Simulation summary

formula & space group & theory & net magnetization [μ_B/atom] \\
\hline
MgZrN2 & I41/amd & r2SCAN & 0.0 \\